Relaxed structures from a DFT study of Ge on La's site next to N on O's site in La2O3 (P-3m1)

They can include metastable forms and reference structures, such as a clean host or a free molecule. Learned potentials proposed many of the starting structures, and made any amorphous part.

A periodic cell (GeLa47NO71, charge +3, net moment 1 μB), relaxed in HSE06:
120
Lattice="0 13.5758 0 11.757 -6.7879 0 0 -6.7879 -12.2783" pbc="T T T"
O 9.974 -8.031 -11.588
O 7.932 -4.58 -11.47
O 11.646 -4.609 -11.501
O 0.022 -4.39 -11.521
O 1.775 -1.23 -11.538
O 7.834 2.33 -11.484
O 5.907 -7.918 -11.414
O 3.913 -4.504 -11.369
O 5.88 -1.125 -11.355
O 9.809 -1.136 -11.416
O 3.921 2.26 -11.343
O 1.936 5.637 -11.34
La 7.837 -2.293 -10.768
La 11.748 -2.335 -10.779
La 3.852 -2.232 -10.77
La 1.922 1.096 -10.754
La 9.808 1.151 -10.781
La 1.952 -5.642 -10.728
La 5.888 -5.635 -10.746
La 5.904 1.151 -10.729
La 3.949 4.536 -10.74
La 7.801 -9.057 -10.629
La 9.799 -5.683 -10.604
La 0.044 -2.315 -10.414
O 7.99 -6.889 -9.287
O 1.923 -3.364 -9.263
O 3.754 -0.057 -9.26
O 7.902 0.077 -9.261
O 5.998 3.455 -9.298
O 9.772 -10.158 -9.238
O 3.982 -6.758 -9.214
O 11.671 -6.824 -9.236
O 9.808 -3.524 -9.217
O 5.975 -3.433 -9.209
O 11.704 0.13 -9.235
O 1.855 3.299 -9.217
La 3.986 -4.545 -7.699
La 5.859 -1.145 -7.747
La 9.801 -1.073 -7.686
La 3.842 2.247 -7.716
La 7.83 2.249 -7.682
La 1.987 5.668 -7.741
La 5.891 5.669 -7.684
La 9.785 -7.933 -7.611
La 11.744 -4.476 -7.634
La 7.884 -4.444 -7.627
La 1.975 -1.131 -7.642
La 11.748 2.201 -7.632
O 3.908 -2.286 -7.067
O 5.822 1.137 -7.141
O 3.949 4.509 -7.118
O 0.008 4.583 -7.054
O 2 7.928 -7.079
O 9.797 -5.68 -6.957
O 5.981 -5.645 -7.015
O 0 -2.289 -7.045
O 7.844 -2.197 -7.036
O 1.905 1.124 -6.989
O 9.777 1.125 -6.973
O 7.829 4.529 -7
O 5.818 -1.138 -5.352
O 3.839 2.296 -5.272
O 7.823 2.268 -5.265
O 2.038 5.643 -5.337
O 9.81 -7.958 -5.158
O 4.013 -4.518 -5.247
O 1.949 -1.146 -5.217
O 9.812 -1.126 -5.184
O 11.741 2.241 -5.234
O 5.877 5.678 -5.239
O 11.72 -4.458 -5.136
O 7.93 -4.427 -5.114
La 9.812 -5.731 -4.585
La 5.955 -5.629 -4.581
La 0.026 -2.33 -4.578
La 3.922 -2.269 -4.606
La 7.763 -2.103 -4.57
La 1.944 1.122 -4.582
La 5.835 1.131 -4.64
La 3.954 4.528 -4.632
La 7.802 4.489 -4.579
La 0.085 4.648 -4.594
La 2.007 7.925 -4.619
La 9.753 1.124 -4.526
O 7.501 0.078 -3.255
O 0.396 6.87 -3.154
O 3.931 -0.008 -3.068
O 5.884 3.393 -3.076
O 1.941 10.141 -3.061
O 5.932 -3.316 -2.997
O 0.032 0.058 -2.998
O 9.781 3.259 -3.008
O 3.868 6.753 -2.993
O 7.814 6.857 -3.045
O 1.901 3.452 -2.932
O 9.901 -3.128 -2.785
N 10.613 -2.304 -2.011
La 2.027 5.725 -1.659
La 7.784 -4.529 -1.552
La 5.817 -1.057 -1.595
La 0.094 2.133 -1.6
La 7.788 2.232 -1.611
La 9.795 5.627 -1.551
La 0.019 8.955 -1.621
La 1.955 -1.175 -1.538
La 3.913 2.297 -1.542
La 5.879 5.664 -1.543
La 3.914 9.065 -1.527
O 9.682 0.628 -1.229
O 9.793 -5.637 -0.974
O 7.999 -1.989 -0.993
Ge 9.516 -1.1 -1.014
O 3.909 -2.26 -0.871
O 1.987 1.089 -0.87
O 5.848 1.176 -0.865
O 7.829 4.502 -0.917
O 11.756 4.464 -0.93
O 3.934 4.552 -0.885
O 5.89 7.939 -0.883
O 1.989 7.942 -0.85

A periodic cell (GeLa47NO71, charge +2), relaxed in HSE06:
120
Lattice="0 13.5758 0 11.757 -6.7879 0 0 -6.7879 -12.2783" pbc="T T T"
O 9.983 -8.085 -11.615
O 7.933 -4.609 -11.486
O 11.655 -4.621 -11.503
O 0.004 -4.403 -11.482
O 1.775 -1.235 -11.542
O 7.843 2.325 -11.474
O 5.923 -7.929 -11.43
O 3.909 -4.505 -11.371
O 9.806 -1.171 -11.398
O 5.888 -1.134 -11.363
O 3.935 2.266 -11.336
O 1.936 5.638 -11.344
La 5.88 -5.646 -10.754
La 11.751 -2.354 -10.779
La 7.839 -2.329 -10.775
La 3.853 -2.232 -10.775
La 1.933 1.094 -10.753
La 9.803 1.12 -10.76
La 7.827 -9.055 -10.659
La 9.806 -5.735 -10.661
La 1.944 -5.646 -10.737
La 5.913 1.143 -10.74
La 3.952 4.544 -10.741
La 0.037 -2.313 -10.415
O 8.009 -6.905 -9.297
O 11.66 -6.836 -9.251
O 1.937 -3.361 -9.256
O 3.757 -0.064 -9.274
O 7.892 0.072 -9.257
O 6 3.465 -9.281
O 9.76 -10.141 -9.217
O 4.006 -6.767 -9.242
O 9.79 -3.55 -9.233
O 5.979 -3.443 -9.223
O 11.701 0.118 -9.229
O 1.856 3.3 -9.229
La 3.987 -4.548 -7.71
La 5.878 -1.149 -7.737
La 9.796 -1.071 -7.683
La 3.843 2.247 -7.72
La 7.826 2.266 -7.688
La 1.944 5.651 -7.713
La 5.877 5.655 -7.687
La 9.778 -7.928 -7.604
La 7.891 -4.459 -7.639
La 11.735 -4.479 -7.64
La 1.984 -1.134 -7.644
La 11.75 2.212 -7.639
O 3.921 -2.286 -7.071
O 11.731 -2.217 -7.077
O 5.823 1.132 -7.144
O 3.924 4.51 -7.115
O 2.001 7.921 -7.095
O 5.976 -5.658 -7.033
O 0.005 -2.277 -7.049
O 7.851 -2.213 -7.034
O 1.911 1.119 -7.009
O 9.777 1.143 -6.991
O 7.82 4.538 -6.987
O 9.799 -5.679 -6.949
O 4.019 -4.517 -5.265
O 5.838 -1.147 -5.342
O 3.84 2.29 -5.289
O 7.823 2.277 -5.271
O 11.742 2.258 -5.255
O 1.987 5.63 -5.312
O 9.806 -7.955 -5.15
O 11.743 -4.465 -5.17
O 1.958 -1.143 -5.223
O 9.793 -1.093 -5.203
O 5.857 5.673 -5.236
O 7.905 -4.44 -5.14
La 9.823 -5.698 -4.566
La 5.952 -5.634 -4.588
La 0.03 -2.311 -4.579
La 3.931 -2.272 -4.604
La 1.936 1.134 -4.58
La 5.834 1.132 -4.641
La 3.915 4.521 -4.628
La 7.79 4.5 -4.573
La 2.007 7.926 -4.629
La 11.754 -2.164 -4.491
La 7.795 -2.129 -4.547
La 9.756 1.146 -4.54
O 7.486 0.104 -3.244
O 3.929 -0.004 -3.068
O 5.877 3.382 -3.087
O 0.438 6.972 -3.124
O 1.959 10.148 -3.074
O 5.917 -3.323 -3.007
O 0.008 0.057 -3.025
O 9.789 3.238 -3.004
O 1.953 3.44 -2.956
O 3.863 6.757 -2.996
O 7.821 6.846 -3.048
O 9.896 -3.325 -2.899
N 10.684 -2.322 -2.132
La 2.019 5.731 -1.665
La 7.836 -4.526 -1.557
La 5.839 -1.066 -1.6
La 0.014 2.192 -1.577
La 7.805 2.18 -1.617
La 0.027 8.932 -1.631
La 1.952 -1.155 -1.538
La 3.896 2.294 -1.548
La 9.798 5.605 -1.547
La 5.885 5.657 -1.545
La 3.93 9.069 -1.527
O 9.71 0.554 -1.224
Ge 9.612 -1.22 -1.098
O 8.026 -2.024 -1.039
O 9.788 -5.692 -0.912
O 3.91 -2.252 -0.872
O 1.963 1.105 -0.87
O 5.84 1.166 -0.866
O 7.83 4.475 -0.926
O 3.932 4.558 -0.886
O 5.9 7.934 -0.888
O 0.006 11.252 -0.93
O 2.013 7.939 -0.833

A periodic cell (GeLa47NO71), relaxed in HSE06:
120
Lattice="0 13.5758 0 11.757 -6.7879 0 0 -6.7879 -12.2783" pbc="T T T"
Ge 1.96 -5.727 -11.548
O 5.911 -7.937 -11.437
O 9.826 -7.936 -11.37
O 7.809 -4.55 -11.373
O 11.753 -4.481 -11.374
O 1.96 -1.083 -11.45
O 5.851 -1.148 -11.37
O 9.767 -1.149 -11.437
O 7.869 2.238 -11.374
O 3.925 2.307 -11.373
O 0.462 -4.756 -11.327
O 3.458 -4.756 -11.327
N 1.96 6.077 -11.312
La 7.854 -9.066 -10.743
La 5.798 -5.698 -10.7
La 9.799 -5.655 -10.729
La 0.088 -2.297 -10.704
La 3.832 -2.297 -10.705
La 7.824 -2.278 -10.743
La 5.879 1.133 -10.729
La 9.88 1.09 -10.699
La 1.96 1.164 -10.738
La 0.025 4.637 -10.738
La 3.895 4.637 -10.738
O 9.965 -10.281 -9.312
O 5.713 -3.493 -9.313
O 1.96 3.501 -9.27
O 7.82 -6.792 -9.211
O 9.755 -3.411 -9.185
O 0.012 -0.019 -9.227
O 3.908 -0.019 -9.227
O 7.858 -0.004 -9.212
O 5.923 3.377 -9.185
O 4.277 -6.897 -9.095
O 1.96 -3.001 -9.146
O 11.4 -0.11 -9.096
La 1.96 5.691 -7.799
La 9.829 -7.917 -7.699
La 3.933 -4.546 -7.735
La 7.849 -4.548 -7.691
La 11.743 -4.487 -7.714
La 1.96 -1.126 -7.687
La 5.849 -1.129 -7.7
La 9.771 -1.124 -7.687
La 7.828 2.24 -7.691
La 11.745 2.242 -7.735
La 3.934 2.301 -7.714
La 5.907 5.663 -7.687
O 1.96 1.206 -7.056
O 1.96 7.935 -7.117
O 11.732 -9.069 -7.002
O 9.81 -5.665 -7.045
O 5.899 -5.621 -6.974
O 3.945 -2.281 -7.003
O 7.762 -2.303 -7.047
O 5.867 1.123 -7.046
O 9.778 1.166 -6.974
O 0.025 4.532 -7.041
O 3.895 4.532 -7.041
O 7.916 4.484 -7.047
O 9.793 -7.917 -5.257
O 5.884 -1.129 -5.257
O 1.96 5.705 -5.315
O 3.912 -4.546 -5.244
O 7.857 -4.528 -5.227
O 11.751 -4.506 -5.25
O 1.96 -1.112 -5.212
O 9.77 -1.134 -5.211
O 3.927 2.282 -5.25
O 7.82 2.26 -5.227
O 5.908 5.655 -5.211
O 0.008 9.03 -5.244
La 11.747 -9.064 -4.607
La 9.805 -5.671 -4.605
La 5.885 -5.645 -4.583
La 3.93 -2.276 -4.608
La 7.816 -2.276 -4.594
La 5.872 1.117 -4.605
La 9.793 1.142 -4.583
La 1.96 1.157 -4.648
La 7.861 4.512 -4.594
La 0.024 4.565 -4.639
La 3.896 4.565 -4.639
La 1.96 7.926 -4.613
O 11.707 -6.765 -3.094
O 5.873 -3.38 -3.075
O 3.97 0.023 -3.094
O 9.804 3.409 -3.075
O 1.96 3.462 -3.131
O 1.96 10.201 -3.062
O 9.832 -3.424 -3.025
O 7.778 0.013 -3.015
O 5.845 3.364 -3.025
O 0.026 6.747 -3.043
O 3.894 6.747 -3.043
O 7.9 6.802 -3.016
La 11.711 -4.49 -1.708
La 1.96 -1.165 -1.651
La 3.966 2.297 -1.707
La 5.887 -1.119 -1.56
La 1.96 5.668 -1.563
La 9.791 5.669 -1.56
La 7.865 -4.547 -1.523
La 9.819 -1.145 -1.527
La 7.813 2.241 -1.523
La 11.755 2.279 -1.531
La 5.858 5.643 -1.527
La 3.923 9.066 -1.531
O 1.96 1.17 -1.118
O 7.856 -2.277 -0.897
O 3.882 -2.24 -0.901
O 9.798 1.127 -0.889
O 0.003 4.455 -0.855
O 3.917 4.455 -0.855
O 7.822 4.511 -0.897
O 1.96 7.95 -0.895
O 5.879 7.915 -0.889
O 0.038 11.336 -0.901
O 9.879 -5.614 -0.842
O 5.799 1.174 -0.842

A periodic cell (GeLa47NO71, charge +3, net moment 1 μB), relaxed in DD-r2SCAN (22.5% exact exchange):
120
Lattice="0 13.59 0 11.7693 -6.795 0 0 -6.795 -12.2225" pbc="T T T"
O 9.98 -8.044 -11.532
O 0.018 -4.382 -11.464
O 1.769 -1.228 -11.475
O 5.916 -7.927 -11.355
O 7.939 -4.581 -11.413
O 11.656 -4.605 -11.441
O 9.814 -1.127 -11.364
O 7.839 2.341 -11.43
O 3.917 -4.504 -11.315
O 5.883 -1.122 -11.301
O 3.921 2.265 -11.289
O 1.938 5.651 -11.284
La 1.955 -5.643 -10.672
La 5.893 -5.637 -10.685
La 7.844 -2.289 -10.711
La 11.756 -2.323 -10.719
La 3.859 -2.233 -10.712
La 1.921 1.106 -10.696
La 5.903 1.154 -10.672
La 9.815 1.158 -10.73
La 3.947 4.543 -10.68
La 7.808 -9.065 -10.574
La 9.808 -5.685 -10.563
La 0.041 -2.313 -10.352
O 9.775 -10.172 -9.191
O 7.987 -6.88 -9.236
O 3.981 -6.76 -9.177
O 11.684 -6.813 -9.186
O 9.811 -3.51 -9.174
O 1.936 -3.369 -9.213
O 5.966 -3.429 -9.172
O 3.771 -0.046 -9.216
O 7.905 0.073 -9.219
O 11.715 0.122 -9.2
O 1.864 3.315 -9.182
O 5.991 3.454 -9.247
La 3.982 -4.539 -7.67
La 5.865 -1.14 -7.715
La 9.807 -1.079 -7.659
La 3.854 2.258 -7.688
La 1.985 5.677 -7.714
La 5.894 5.681 -7.651
La 9.791 -7.933 -7.574
La 7.888 -4.45 -7.592
La 11.753 -4.483 -7.602
La 1.977 -1.124 -7.608
La 11.755 2.207 -7.597
La 7.842 2.255 -7.644
O 5.832 1.143 -7.105
O 3.95 4.521 -7.089
O 1.996 7.94 -7.052
O 11.768 -9.079 -7.025
O 5.981 -5.644 -6.982
O 3.912 -2.279 -7.034
O 7.847 -2.202 -7.004
O 1.909 1.133 -6.961
O 7.835 4.539 -6.97
O 0.007 4.587 -7.028
O 9.803 -5.68 -6.921
O 9.788 1.124 -6.942
O 5.827 -1.132 -5.315
O 2.034 5.656 -5.31
O 4.011 -4.515 -5.219
O 1.95 -1.141 -5.188
O 9.819 -1.13 -5.164
O 3.846 2.305 -5.244
O 7.836 2.276 -5.229
O 11.751 2.252 -5.203
O 5.88 5.688 -5.208
O 9.818 -7.961 -5.127
O 11.73 -4.462 -5.103
O 7.935 -4.429 -5.07
La 3.927 -2.265 -4.575
La 1.949 1.131 -4.553
La 5.841 1.141 -4.614
La 3.95 4.54 -4.602
La 0.08 4.655 -4.57
La 2.007 7.939 -4.595
La 9.82 -5.733 -4.546
La 5.95 -5.633 -4.55
La 0.025 -2.323 -4.546
La 7.775 -2.103 -4.537
La 9.768 1.116 -4.49
La 7.809 4.5 -4.545
O 7.529 0.089 -3.229
O 3.933 0.003 -3.051
O 5.883 3.395 -3.057
O 0.365 6.883 -3.143
O 5.929 -3.315 -2.978
O 0.029 0.05 -2.988
O 9.795 3.275 -2.983
O 3.869 6.773 -2.989
O 7.822 6.852 -3.03
O 1.944 10.157 -3.044
O 1.902 3.462 -2.928
O 9.915 -3.118 -2.77
N 10.621 -2.287 -1.994
La 7.791 -4.524 -1.554
La 5.822 -1.055 -1.585
La 0.09 2.145 -1.598
La 7.795 2.235 -1.606
La 9.801 5.633 -1.552
La 2.014 5.732 -1.647
La 0.013 8.973 -1.614
La 1.954 -1.17 -1.535
La 3.918 2.303 -1.54
La 5.883 5.674 -1.54
La 3.915 9.079 -1.526
O 9.693 0.626 -1.205
O 9.802 -5.632 -0.983
O 8.016 -1.981 -0.994
Ge 9.523 -1.094 -1.004
O 3.912 -2.257 -0.868
O 1.984 1.099 -0.871
O 5.853 1.178 -0.86
O 7.832 4.509 -0.916
O 11.767 4.475 -0.925
O 3.927 4.566 -0.885
O 5.896 7.952 -0.887
O 1.985 7.95 -0.849

A periodic cell (GeLa47NO71, charge +2), relaxed in DD-r2SCAN (22.5% exact exchange):
120
Lattice="0 13.59 0 11.7693 -6.795 0 0 -6.795 -12.2225" pbc="T T T"
O 9.988 -8.088 -11.553
O 1.766 -1.229 -11.478
O 5.929 -7.933 -11.367
O 7.941 -4.604 -11.424
O 11.664 -4.612 -11.44
O 0.002 -4.395 -11.417
O 7.846 2.338 -11.416
O 3.915 -4.502 -11.313
O 9.81 -1.157 -11.344
O 5.888 -1.128 -11.308
O 3.932 2.273 -11.281
O 1.937 5.654 -11.287
La 1.95 -5.645 -10.675
La 5.887 -5.645 -10.69
La 7.845 -2.317 -10.716
La 11.758 -2.336 -10.716
La 3.858 -2.23 -10.715
La 1.929 1.106 -10.694
La 5.91 1.149 -10.679
La 9.809 1.132 -10.706
La 3.948 4.553 -10.68
La 7.832 -9.06 -10.603
La 9.814 -5.733 -10.616
La 0.033 -2.308 -10.35
O 9.762 -10.152 -9.169
O 8.002 -6.891 -9.243
O 3.998 -6.767 -9.198
O 11.675 -6.82 -9.198
O 9.796 -3.526 -9.184
O 1.95 -3.36 -9.204
O 5.97 -3.434 -9.18
O 3.774 -0.049 -9.228
O 7.891 0.067 -9.214
O 11.715 0.109 -9.192
O 1.867 3.321 -9.189
O 5.99 3.466 -9.229
La 3.984 -4.537 -7.678
La 5.883 -1.142 -7.703
La 9.803 -1.077 -7.655
La 3.855 2.261 -7.69
La 1.946 5.664 -7.685
La 5.882 5.671 -7.651
La 9.784 -7.924 -7.564
La 7.894 -4.46 -7.602
La 11.746 -4.481 -7.605
La 1.985 -1.122 -7.607
La 11.756 2.22 -7.604
La 7.837 2.274 -7.648
O 5.833 1.141 -7.106
O 3.929 4.526 -7.081
O 1.997 7.938 -7.066
O 5.975 -5.655 -6.998
O 0.002 -2.27 -7.027
O 3.922 -2.275 -7.034
O 7.853 -2.214 -6.999
O 11.745 -2.216 -7.044
O 1.916 1.132 -6.978
O 9.788 1.143 -6.961
O 7.827 4.55 -6.954
O 9.805 -5.675 -6.913
O 5.846 -1.139 -5.303
O 3.846 2.303 -5.257
O 1.989 5.647 -5.282
O 4.018 -4.508 -5.233
O 1.957 -1.135 -5.189
O 9.801 -1.094 -5.182
O 7.837 2.286 -5.233
O 11.751 2.273 -5.225
O 5.864 5.686 -5.2
O 9.814 -7.953 -5.117
O 11.752 -4.465 -5.138
O 7.911 -4.439 -5.097
La 5.948 -5.633 -4.553
La 3.935 -2.263 -4.571
La 5.841 1.143 -4.613
La 3.915 4.537 -4.596
La 2.007 7.943 -4.603
La 9.831 -5.694 -4.528
La 0.027 -2.303 -4.545
La 11.765 -2.157 -4.471
La 7.807 -2.124 -4.511
La 1.94 1.147 -4.548
La 9.772 1.14 -4.501
La 7.8 4.512 -4.537
O 7.513 0.113 -3.22
O 5.878 3.387 -3.063
O 0.408 6.988 -3.12
O 1.956 10.165 -3.052
O 5.921 -3.321 -2.983
O 3.932 0.01 -3.048
O 0.006 0.057 -3.008
O 9.801 3.259 -2.981
O 3.863 6.78 -2.989
O 7.83 6.852 -3.027
O 9.907 -3.31 -2.882
O 1.946 3.45 -2.945
N 10.693 -2.303 -2.105
La 2 5.738 -1.653
La 7.84 -4.519 -1.554
La 5.844 -1.062 -1.587
La 0.014 2.209 -1.569
La 7.812 2.19 -1.609
La 0.02 8.957 -1.621
La 1.951 -1.146 -1.532
La 3.903 2.303 -1.542
La 9.803 5.621 -1.546
La 5.886 5.67 -1.54
La 3.927 9.084 -1.524
O 9.72 0.555 -1.201
Ge 9.619 -1.211 -1.082
O 8.042 -2.01 -1.032
O 9.797 -5.681 -0.913
O 3.912 -2.246 -0.869
O 1.963 1.118 -0.866
O 5.848 1.172 -0.857
O 7.833 4.488 -0.923
O 3.922 4.575 -0.886
O 5.904 7.95 -0.887
O 0.003 11.275 -0.924
O 2.005 7.949 -0.83

A periodic cell (GeLa47NO71), relaxed in DD-r2SCAN (22.5% exact exchange):
120
Lattice="0 13.59 0 11.7693 -6.795 0 0 -6.795 -12.2225" pbc="T T T"
Ge 1.961 -5.727 -11.49
O 5.912 -7.937 -11.386
O 1.961 -1.089 -11.394
O 9.779 -1.142 -11.386
O 9.837 -7.94 -11.317
O 0.469 -4.76 -11.27
O 3.452 -4.759 -11.269
O 7.814 -4.55 -11.321
O 11.763 -4.484 -11.32
O 5.854 -1.145 -11.316
O 7.877 2.245 -11.321
O 3.928 2.311 -11.321
N 1.961 6.099 -11.25
La 7.858 -9.069 -10.689
La 5.801 -5.698 -10.654
La 9.806 -5.657 -10.678
La 0.083 -2.298 -10.656
La 3.839 -2.298 -10.656
La 7.833 -2.274 -10.689
La 5.885 1.138 -10.678
La 9.89 1.097 -10.654
La 1.961 1.165 -10.683
La 0.023 4.642 -10.686
La 3.899 4.642 -10.686
O 9.958 -10.277 -9.269
O 5.734 -3.483 -9.27
O 7.82 -6.795 -9.178
O 9.772 -3.398 -9.157
O 0.016 -0.019 -9.189
O 3.906 -0.019 -9.19
O 7.871 0 -9.179
O 5.92 3.397 -9.157
O 1.961 3.494 -9.233
O 4.263 -6.893 -9.05
O 1.96 -3.028 -9.091
O 11.429 -0.098 -9.049
La 1.961 5.712 -7.782
La 9.837 -7.923 -7.676
La 3.925 -4.547 -7.713
La 7.848 -4.547 -7.669
La 11.757 -4.487 -7.691
La 1.961 -1.123 -7.656
La 5.854 -1.128 -7.677
La 9.781 -1.121 -7.658
La 7.843 2.249 -7.669
La 11.766 2.248 -7.713
La 3.934 2.308 -7.691
La 5.91 5.674 -7.658
O 1.961 7.946 -7.078
O 11.742 -9.073 -6.977
O 9.816 -5.665 -7.029
O 5.902 -5.622 -6.952
O 3.949 -2.277 -6.978
O 7.771 -2.3 -7.023
O 5.875 1.13 -7.029
O 1.961 1.209 -7.03
O 9.789 1.173 -6.952
O 0.026 4.539 -7.019
O 3.896 4.54 -7.019
O 7.92 4.495 -7.023
O 1.961 5.713 -5.287
O 9.802 -7.919 -5.231
O 3.915 -4.545 -5.219
O 7.862 -4.528 -5.206
O 11.761 -4.508 -5.224
O 1.961 -1.112 -5.186
O 5.889 -1.125 -5.231
O 9.781 -1.129 -5.188
O 3.93 2.287 -5.224
O 7.829 2.267 -5.206
O 5.91 5.666 -5.189
O 0.007 9.045 -5.219
La 11.757 -9.07 -4.584
La 9.81 -5.671 -4.588
La 5.888 -5.647 -4.561
La 3.934 -2.275 -4.585
La 7.826 -2.273 -4.57
La 5.881 1.124 -4.588
La 9.803 1.148 -4.561
La 1.961 1.159 -4.622
La 7.865 4.522 -4.57
La 0.023 4.573 -4.619
La 3.899 4.574 -4.619
La 1.961 7.938 -4.587
O 11.728 -6.769 -3.08
O 5.88 -3.379 -3.06
O 3.963 0.026 -3.08
O 9.811 3.415 -3.06
O 1.961 3.462 -3.114
O 9.833 -3.417 -3.022
O 7.791 0.017 -3.009
O 5.858 3.378 -3.022
O 0.022 6.76 -3.03
O 3.9 6.761 -3.031
O 7.899 6.812 -3.009
O 1.961 10.209 -3.05
La 11.728 -4.493 -1.707
La 3.963 2.302 -1.707
La 1.961 -1.158 -1.65
La 5.889 -1.117 -1.561
La 1.961 5.675 -1.562
La 9.802 5.678 -1.561
La 7.87 -4.544 -1.527
La 9.826 -1.141 -1.531
La 7.821 2.251 -1.527
La 11.767 2.282 -1.533
La 5.866 5.654 -1.531
La 3.924 9.078 -1.533
O 1.961 1.177 -1.105
O 7.86 -2.273 -0.9
O 3.884 -2.239 -0.903
O 9.806 1.133 -0.892
O 0.001 4.461 -0.858
O 3.921 4.462 -0.858
O 7.831 4.522 -0.9
O 5.885 7.928 -0.892
O 1.961 7.956 -0.896
O 0.038 11.351 -0.903
O 9.889 -5.614 -0.849
O 5.802 1.182 -0.848

A periodic cell (GeLa47NO71, charge +3, net moment 1 μB), relaxed in r2SCAN:
120
Lattice="0 13.632 0 11.8057 -6.816 0 0 -6.816 -12.2535" pbc="T T T"
O 10.018 -8.07 -11.564
O 11.694 -4.617 -11.468
O 0.019 -4.396 -11.492
O 1.776 -1.232 -11.5
O 7.863 2.348 -11.461
O 5.933 -7.951 -11.383
O 7.961 -4.591 -11.44
O 9.845 -1.13 -11.392
O 3.931 -4.519 -11.343
O 5.9 -1.124 -11.328
O 3.932 2.27 -11.317
O 1.944 5.669 -11.308
La 9.845 1.163 -10.755
La 1.961 -5.659 -10.696
La 5.913 -5.655 -10.71
La 7.868 -2.294 -10.735
La 11.792 -2.329 -10.742
La 3.871 -2.24 -10.734
La 1.925 1.108 -10.721
La 5.923 1.159 -10.697
La 3.96 4.555 -10.704
La 7.836 -9.092 -10.604
La 9.837 -5.705 -10.593
La 0.04 -2.32 -10.377
O 8.015 -6.902 -9.265
O 6.011 3.464 -9.272
O 9.802 -10.204 -9.216
O 3.996 -6.78 -9.196
O 11.716 -6.832 -9.21
O 9.841 -3.518 -9.196
O 1.943 -3.382 -9.237
O 5.985 -3.439 -9.192
O 3.781 -0.047 -9.236
O 7.932 0.077 -9.243
O 11.748 0.126 -9.222
O 1.87 3.323 -9.203
La 3.995 -4.556 -7.691
La 5.882 -1.144 -7.735
La 9.837 -1.081 -7.681
La 3.865 2.262 -7.71
La 7.866 2.264 -7.665
La 1.992 5.693 -7.736
La 5.912 5.698 -7.672
La 9.821 -7.955 -7.594
La 7.914 -4.461 -7.615
La 11.79 -4.496 -7.625
La 1.984 -1.129 -7.628
La 11.791 2.212 -7.616
O 3.923 -2.288 -7.05
O 5.85 1.146 -7.123
O 3.963 4.533 -7.108
O 2.002 7.965 -7.068
O 11.803 -9.108 -7.04
O 6.002 -5.663 -7.001
O 7.871 -2.206 -7.021
O 1.915 1.134 -6.98
O 9.817 1.129 -6.957
O 0.008 4.602 -7.049
O 7.859 4.555 -6.986
O 9.833 -5.696 -6.938
O 5.843 -1.137 -5.327
O 3.858 2.309 -5.259
O 2.042 5.673 -5.325
O 4.022 -4.533 -5.231
O 1.956 -1.146 -5.199
O 9.85 -1.133 -5.179
O 7.86 2.286 -5.24
O 11.787 2.258 -5.213
O 5.896 5.706 -5.22
O 9.85 -7.982 -5.139
O 11.769 -4.477 -5.122
O 7.959 -4.441 -5.085
La 5.971 -5.65 -4.561
La 9.851 -5.745 -4.555
La 0.024 -2.331 -4.555
La 3.939 -2.275 -4.583
La 1.955 1.134 -4.564
La 5.86 1.144 -4.623
La 7.834 4.517 -4.555
La 3.962 4.551 -4.611
La 0.08 4.668 -4.583
La 2.013 7.961 -4.604
La 7.8 -2.109 -4.545
La 9.796 1.119 -4.497
O 7.557 0.087 -3.243
O 0.361 6.897 -3.153
O 3.947 0.001 -3.056
O 5.899 3.407 -3.062
O 5.942 -3.326 -2.986
O 0.032 0.052 -2.992
O 9.825 3.29 -2.99
O 3.875 6.79 -2.992
O 7.844 6.875 -3.039
O 1.949 10.186 -3.049
O 1.915 3.469 -2.936
O 9.942 -3.14 -2.796
N 10.665 -2.296 -2.021
La 7.815 -4.537 -1.561
La 5.839 -1.06 -1.589
La 0.09 2.153 -1.601
La 7.819 2.248 -1.61
La 2.017 5.744 -1.649
La 9.832 5.653 -1.558
La 0.013 9.006 -1.617
La 1.961 -1.173 -1.539
La 3.93 2.31 -1.545
La 5.898 5.692 -1.545
La 3.925 9.105 -1.532
O 9.725 0.644 -1.206
O 9.832 -5.648 -0.984
O 8.037 -1.994 -1.002
Ge 9.556 -1.095 -1.021
O 3.923 -2.265 -0.868
O 1.992 1.102 -0.87
O 5.874 1.181 -0.863
O 7.856 4.527 -0.917
O 11.804 4.49 -0.926
O 3.938 4.579 -0.884
O 1.987 7.972 -0.852
O 5.913 7.977 -0.889
